DFT results

[DFT-r2SCAN] La3GdO4Br4 in P4mm: 4f orbital population per Gd atom (occupied states) = 7.1, occupied Gd 4f band centre relative to the VBM = -3.00 eV, 2p orbital population per O atom (occupied states) = 4.7, occupied O 2p band centre relative to the VBM = -1.59 eV, 4p orbital population per Br atom (occupied states) = 5.4, occupied Br 4p band centre relative to the VBM = -1.35 eV
[DFT-r2SCAN] chromium rhodium phosphide (CrRhP) in No. 62: 3d orbital population per Cr atom (occupied states) = 5.0, Cr 3d-band center vs. E_F (occupied states) = -2.33 eV, 4d orbital population per Rh atom (occupied states) = 8.2, Rh 4d-band center vs. E_F (occupied states) = -3.83 eV, 3p orbital population per P atom (occupied states) = 3.6, P 3p-band center vs. E_F (occupied states) = -5.58 eV
[DFT-r2SCAN] strontium titanium iridium oxide (Sr3TiIrO7) in No. 107: 3d orbital population per Ti atom (occupied states) = 2.0, Ti 3d-band center vs. E_F (occupied states) = -4.79 eV, 5d orbital population per Ir atom (occupied states) = 6.7, Ir 5d-band center vs. E_F (occupied states) = -4.20 eV, 2p orbital population per O atom (occupied states) = 5.1, O 2p-band center vs. E_F (occupied states) = -3.95 eV
[DFT-r2SCAN] intermetallic AuGaAl in No. 131: 5d orbital population per Au atom (occupied states) = 9.5, Au 5d-band center vs. E_F (occupied states) = -6.14 eV, 4s orbital population per Ga atom (occupied states) = 1.2, Ga 4s-band center vs. E_F (occupied states) = -6.82 eV, 4p orbital population per Ga atom (occupied states) = 2.2, Ga 4p-band center vs. E_F (occupied states) = -3.90 eV
[DFT-r2SCAN] yttrium zirconium iridium telluride (Y3Zr3IrTe2) in No. 189: 5s orbital population per Te atom (occupied states) = 1.6, Te 5s-band center vs. E_F (occupied states) = -12.66 eV, 5p orbital population per Te atom (occupied states) = 4.4, Te 5p-band center vs. E_F (occupied states) = -4.50 eV
[r2SCAN+rVV10] intermetallic SrCa3Ni2 in No. 12: 3d orbital population per Ni atom (occupied states) = 9.1, Ni 3d-band center vs. E_F (occupied states) = -1.67 eV
[r2SCAN+rVV10] BeRe2O8 in P-3m1: 5d orbital population per Re atom (occupied states) = 3.9, occupied Re 5d band centre relative to the VBM = -4.48 eV, 2p orbital population per O atom (occupied states) = 4.7, occupied O 2p band centre relative to the VBM = -2.33 eV
[r2SCAN+rVV10] cesium gallium protactinium bromide (CsGa2PaBr8) in No. 2: 5p orbital population per Cs atom (occupied states) = 6.0, occupied Cs 5p band centre relative to the VBM = -7.84 eV, 4s orbital population per Ga atom (occupied states) = 1.9, occupied Ga 4s band centre relative to the VBM = -3.04 eV, 4p orbital population per Ga atom (occupied states) = 1.0, 6d orbital population per Pa atom (occupied states) = 2.6
[DFT-r2SCAN] intermetallic NiPd3Cu4 in No. 123: 3d orbital population per Ni atom (occupied states) = 8.9, Ni 3d-band center vs. E_F (occupied states) = -1.72 eV, 4d orbital population per Pd atom (occupied states) = 9.5, Pd 4d-band center vs. E_F (occupied states) = -2.56 eV, 3d orbital population per Cu atom (occupied states) = 9.8, Cu 3d-band center vs. E_F (occupied states) = -2.28 eV
[r2SCAN+rVV10] BiLa6As2S3 in No. 12: 5d orbital population per La atom (occupied states) = 2.0, 4f orbital population per La atom (occupied states) = 0.2, La 4f-band center vs. E_F (occupied states) = -2.24 eV, 6s orbital population per Bi atom (occupied states) = 1.5, Bi 6s-band center vs. E_F (occupied states) = -10.75 eV, 6p orbital population per Bi atom (occupied states) = 3.6
[r2SCAN+U] rubidium manganese protactinium oxide (Rb3Mn2PaO8) in No. 5: 5f orbital population per Pa atom (occupied states) = 1.5, occupied Pa 5f band centre relative to the VBM = -3.16 eV, 2p orbital population per O atom (occupied states) = 4.9, occupied O 2p band centre relative to the VBM = -3.31 eV
[DFT-r2SCAN] intermetallic Ni5Zn in No. 189: 3d orbital population per Ni atom (occupied states) = 8.9, Ni 3d-band center vs. E_F (occupied states) = -2.07 eV, 3d orbital population per Zn atom (occupied states) = 10, Zn 3d-band center vs. E_F (occupied states) = -7.37 eV
[r2SCAN+rVV10] C16H20N2O8 in No. 2: 2p orbital population per N atom (occupied states) = 3.3, occupied N 2p band centre relative to the VBM = -4.64 eV
[DFT-r2SCAN] La4Ag2N in C2/m: 2p orbital population per N atom (occupied states) = 3.9, N 2p-band center vs. E_F (occupied states) = -3.11 eV
[DFT-r2SCAN] TaVRh2 in P4/mmm: 5d orbital population per Ta atom (occupied states) = 3.9, Ta 5d-band center vs. E_F (occupied states) = -3.05 eV, 3d orbital population per V atom (occupied states) = 3.8, V 3d-band center vs. E_F (occupied states) = -1.93 eV, 4d orbital population per Rh atom (occupied states) = 8.2, Rh 4d-band center vs. E_F (occupied states) = -3.25 eV
[DFT-r2SCAN] Ti3RhPdIn3 in P-6: 5s orbital population per In atom (occupied states) = 1.1, In 5s-band center vs. E_F (occupied states) = -6.21 eV, 5p orbital population per In atom (occupied states) = 2.4, In 5p-band center vs. E_F (occupied states) = -3.21 eV
[r2SCAN+rVV10] C13H8CuN7S in No. 11: 3d orbital population per Cu atom (occupied states) = 9.6, occupied Cu 3d band centre relative to the VBM = -1.20 eV, 2p orbital population per C atom (occupied states) = 2.4, occupied C 2p band centre relative to the VBM = -6.10 eV, 2p orbital population per N atom (occupied states) = 3.2, occupied N 2p band centre relative to the VBM = -5.42 eV
[DFT-r2SCAN] intermetallic SrIn6Sn5 in No. 71: 5p orbital population per Sn atom (occupied states) = 2.4, Sn 5p-band center vs. E_F (occupied states) = -3.05 eV
[DFT-r2SCAN] sodium manganese zirconium sulfide (Na2MnZr2S6) in No. 12: 3d orbital population per Mn atom (occupied states) = 5.3, occupied Mn 3d band centre relative to the VBM = -2.60 eV, 4d orbital population per Zr atom (occupied states) = 2.6, 3p orbital population per S atom (occupied states) = 4.9, occupied S 3p band centre relative to the VBM = -2.71 eV
[DFT-r2SCAN] Ce2NiGa10 in I4/mmm: 4s orbital population per Ga atom (occupied states) = 1.0, Ga 4s-band center vs. E_F (occupied states) = -7.07 eV, 4p orbital population per Ga atom (occupied states) = 2.1, Ga 4p-band center vs. E_F (occupied states) = -3.87 eV
[DFT-r2SCAN] dibismuth tetroxide in No. 141: 6s orbital population per Bi atom (occupied states) = 1.5, Bi 6s-band center vs. E_F (occupied states) = -9.25 eV, 6p orbital population per Bi atom (occupied states) = 1.2, Bi 6p-band center vs. E_F (occupied states) = -4.90 eV, 2p orbital population per O atom (occupied states) = 4.9, O 2p-band center vs. E_F (occupied states) = -3.48 eV
[r2SCAN+U] barium neodymium cobalt oxide (Ba2Nd2Co4O11) in No. 10: 2p orbital population per O atom (occupied states) = 5.1, O 2p-band center vs. E_F (occupied states) = -3.15 eV
[DFT-r2SCAN] AlZnIr2Co2Hf2 in No. 115: 3d orbital population per Zn atom (occupied states) = 9.9, Zn 3d-band center vs. E_F (occupied states) = -6.99 eV, 3p orbital population per Al atom (occupied states) = 2.4, Al 3p-band center vs. E_F (occupied states) = -3.65 eV
[r2SCAN+U+rVV10] NiC4O4·6H2O in No. 14: 3d orbital population per Ni atom (occupied states) = 8.2, occupied Ni 3d band centre relative to the VBM = -2.03 eV, 1s orbital population per H atom (occupied states) = 0.4, occupied H 1s band centre relative to the VBM = -7.17 eV, 2p orbital population per C atom (occupied states) = 2.3, occupied C 2p band centre relative to the VBM = -4.84 eV